Calculated properties

Q: What does harmonic transition-state theory on optB88-vdW//rev-vdW-DF2 give for the surface reaction CH$_2$C_ads → CH$_2$_ads + C$_{ads}$ at the Al-terminated (110) surface of Al$_3$Ti (remark: the same calculation in rev-vdW-DF2 missed its lab check on barriers; the saddle has no imaginary mode on a rigid slab)?
A: The log10 of the rate constant of the forward reaction in s⁻¹ at 200 °C is -1.6, the log10 of the rate constant of the forward reaction in s⁻¹ at 300 °C is 1.0, the log10 of the rate constant of the forward reaction in s⁻¹ at 400 °C is 2.9 and the lg(k$_{rev}$/s⁻¹) at 300 °C, site-normalised, unit coverages is 5.4.

Task: estimate the HSE06 result for an interstitial Ni atom in α-germanium selenide (remark: a lower state may be missing; this method missed its lab check on levels).
Answer: photoluminescence linewidth at room temperature for recombination of a valence-band hole with the defect in charge state 0 0.33 eV

Q: What does scalar-relativistic ωB97M-V give for a pair of neutral F and Bi atoms in vacuum (energy: CM frame, scattering: classical, potential: repulsive part, state: lowest found) (remark: not checked against measurements)?
A: The transport cross-section σ$_{tr}$ at E = 100 eV is 3.56 Å², the transport cross-section σ$_{tr}$ at E = 300 eV is 2.18 Å², the transport cross-section σ$_{tr}$ at E = 1000 eV is 1.11 Å² and the transport cross-section σ$_{tr}$ at E = 3000 eV is 0.542 Å².

Task: estimate the transition-state theory on ωB97M-V//r2SCAN+rVV10 result for the reaction N-H* + HfCpCl3 → N-HfCl3* + CpH (HfCpCl3 = trichloro(cyclopentadienyl)hafnium) on NH$_2$/NH-terminated amorphous Si$_3$N$_4$ (4.3 NH$_2$/nm², 4.3 NH/nm²) (at a gas pressure of 10 Pa, in a 1.16 nm² simulation cell) (remark: r2SCAN+rVV10 missed its lab check on sticking probabilities; its edge-sharing tetrahedra may be unusually reactive; one patch of a glass that a learned potential made; the slab has a lower form; with estimated vibrations).
Answer: log10 of the rate constant from the adsorbed state in s⁻¹ at 250 °C -6.8

Q: What does HSE06 on r2SCAN geometries give for an H atom (neighbours Ga at 1.61 Å (which has 3 O), Ga at 1.75 Å (4 O); nearest O at 2.67 and 2.72 Å) at an O vacancy holding one H (charge +1; as H on metal; the missing O was bonded to 1 In and 2 Ga; nearest metals Ga at 1.8 Å, Ga at 2.0 Å, In at 2.5 Å, In at 3.2 Å and Zn at 3.2 Å) in a-InGaZnO$_4$ (cooling rate 270 K/ps) (remark: such values missed their lab check, which had only other elements; a learned potential made the glass; includes a lasting rearrangement of the glass)?
A: The NQCC C_Q for ²H is 0.090 MHz and the quadrupolar asymmetry parameter η$_Q$ is 0.31.

Q: What does harmonic transition-state theory on r2SCAN+rVV10//rev-vdW-DF2 give for CNH$_2$(a) → NH$_2$(a) + C(a) on RuSi(110) (CsCl prototype, Ru/Si termination) (remark: the same calculation in rev-vdW-DF2 missed its lab check on barriers; the surface itself rearranges)?
A: The log10 of the rate constant of the forward reaction in s⁻¹ at 200 °C is -1.7, the log10 of the rate constant of the forward reaction in s⁻¹ at 300 °C is 0.9 and the log10 of the rate constant of the forward reaction in s⁻¹ at 400 °C is 2.8.

Task: estimate the BEEF-vdW on rev-vdW-DF2 geometries result for an ordered monolayer of the thiol C8H18S (R-SH → RS* + H*, R = octyl, H* on a surface anion) on bare (101) surface of anatase TiO$_2$ (packing density 5.17 molecules/nm², 2 per supercell) (remark: this kind of calculation missed its lab check; such changes were mostly too negative; protons moved, so the layer isn't quite the equation's product).
Answer: work function shift relative to the uncoated surface, from the vacuum potential step in the absence of band bending -1.29 eV

Task: estimate the unimolecular rate theory on ωB97M-V//PBE0-D3(BJ) result for gaseous CH3CH(CH3)CH(CH3)CH3 (partial pressure 10 Pa in 100 Pa of N$_2$) (remark: this method missed its lab check on main-group rates; faster routes may be missing).
Answer: log10 of the upper limit to the total single-step unimolecular decomposition rate in s⁻¹ at 100 °C -27.6, log10 of the upper limit to the total single-step unimolecular decomposition rate in s⁻¹ at 200 °C -17.4, log10 of the upper limit to the total single-step unimolecular decomposition rate in s⁻¹ at 300 °C -10.7, log10 of the upper limit to the total single-step unimolecular decomposition rate in s⁻¹ at 400 °C -6.0 and minimum possible temperature for the overall single-step unimolecular decomposition rate to reach 0.01 s⁻¹ 520 °C